NiPd2 in No. 139, neutral vacancy on the Pd sublattice, palladium-rich, 27 atoms/cell; SevenNet-0 (machine-learned potential); ΔEf 1.2 eV
Ga7P2As5 in Cm, neutral As vacancy (site 5 of 5), 28-atom cell, from the pure elements; PBEsol+D3(BJ) (remark: doubtful: it includes the strain energy of another functional's geometry); ΔEf 3.5 eV
SnPb5S6 in No. 12, neutral S-on-Pb antisite defect (site 1 of 3), 36-atom host supercell, chemical potentials taken from the elemental phases; DFT-r2SCAN; ΔEf 1.8 eV
Hg3Cd3SeTe5 in No. 1, neutral vacancy on the Hg sublattice (next to 4 Te), 24-atom host supercell, chemical potentials taken from the elemental phases; DFT-r2SCAN; ΔEf 1.8 eV
CuPt2Y in No. 123, neutral Y-on-Cu antisite defect, 32-atom host supercell, chemical potentials taken from the elemental phases; DFT-r2SCAN; ΔEf 0.1 eV
Ga5InTe3Se3, neutral Se-on-Te antisite defect (site 1 of 3) in a sheet, 36-atom host supercell, chemical potentials taken from the elemental phases; PBEsol+D3 (remark: doubtful: it includes the strain energy of another functional's geometry); ΔEf -0.5 eV
SnRhIrHf in No. 119, neutral vacancy on the Ir sublattice, 32-atom host supercell, chemical potentials taken from the elemental phases; DFT (LDA) (remark: doubtful: it includes the strain energy of another functional's geometry); ΔEf 1.6 eV
RbCsHOCl in No. 8, neutral native O interstitial, 30-atom host supercell, chemical potentials taken from the elemental phases; N12 (remark: doubtful: it includes the strain energy of another functional's geometry); ΔEf 0.5 eV
AgPt2S3 in No. 164, neutral Pt-on-Ag antisite defect, 36-atom host supercell, chemical potentials taken from the elemental phases; rev-vdW-DF2 (remark: doubtful: it includes the strain energy of another functional's geometry); ΔEf 1.2 eV
HfSSe, neutral Se-on-Hf antisite (next to 2 S and 4 Se) in a sheet, 36-atom cell, from the pure elements; DFT-r2SCAN; ΔEf 6.0 eV
La3Au8In3 in C2/m, neutral Au vacancy (6-fold site), 28-atom cell, from the pure elements; r2SCAN+SOC (remark: doubtful: it includes the strain energy of another functional's geometry); ΔEf 1.1 eV
LiBaBi in P4/nmm, neutral Bi vacancy, 24-atom cell, from the pure elements; AM05 (remark: doubtful: it includes the strain energy of another functional's geometry); ΔEf 3.1 eV
SnPdLu in No. 157, neutral native Lu interstitial, 27-atom host supercell, chemical potentials taken from the elemental phases; rMS-RPBEl (remark: doubtful: it includes the strain energy of another functional's geometry); ΔEf 4.5 eV
HgCdC4N4S4 in No. 1, neutral native C interstitial, 28-atom host supercell, chemical potentials taken from the elemental phases; DFT (LDA) (remark: doubtful: it includes the strain energy of another functional's geometry); ΔEf 2.6 eV
Fe2CuAgO4 in No. 187, neutral Ag-on-Fe antisite defect, 32-atom host supercell, chemical potentials taken from the elemental phases; DFT-PBEsol (remark: doubtful: it relaxed to a cell whose proportions differ from the given one's by over 8%); ΔEf 4.6 eV
Cu2ZnGeS2Se2 in Fmm2, neutral S vacancy, 32-atom cell, from the pure elements; r2SCAN+rVV10; ΔEf 2.7 eV
Bi6AuPd in No. 148, neutral Bi-on-Au antisite defect, 32-atom host supercell, chemical potentials taken from the elemental phases; WC (remark: doubtful: it includes the strain energy of another functional's geometry); ΔEf 0.5 eV
AgAuF6 in No. 149, neutral vacancy on the F sublattice, 24-atom host supercell, chemical potentials taken from the elemental phases; vdW-DF (remark: doubtful: it includes the strain energy of another functional's geometry); ΔEf 1.1 eV
AlIrV6 in No. 200, neutral Ir-on-Al antisite defect, 32-atom host supercell, chemical potentials taken from the elemental phases; DFT-r2SCAN; ΔEf -1.1 eV
InGa2Al3Sb6 in Cm, neutral In-on-Ga antisite (site 2 of 2), 36-atom cell, from the pure elements; r2SCAN+SOC (remark: doubtful: it includes the strain energy of another functional's geometry); ΔEf 0.0 eV
TiMo6CrN8 in P-1, neutral Mo vacancy (site 1 of 3), 32-atom cell, from the pure elements; DFT-PBEsol (remark: doubtful: it relaxed to a cell whose proportions differ from the given one's by over 8%); ΔEf 2.1 eV
Pt4Zr3Sb4 in No. 121, neutral vacancy on the Zr sublattice (site 1 of 2), 33-atom host supercell, chemical potentials taken from the elemental phases; PET-OMat-S (machine-learned potential); ΔEf 3.3 eV
Cd2Pb4Se3Te3 in No. 8, neutral vacancy on the Pb sublattice (site 2 of 4), 36-atom host supercell, chemical potentials taken from the elemental phases; DFT-HSE06 (remark: doubtful: it includes the strain energy of another functional's geometry); ΔEf 1.8 eV
Ag3RbTe2 in No. 164, neutral H interstitial defect, 36-atom host supercell, chemical potentials taken from the elemental phases; DFT (LDA) (remark: doubtful: it includes the strain energy of another functional's geometry); ΔEf 0.9 eV